1. Ba$_{2}$AuAs [R$\bar{3}$m, #166]: GGA-PBEsol lowest zone-center optical phonon frequency (negative if imaginary) 57.46 cm⁻¹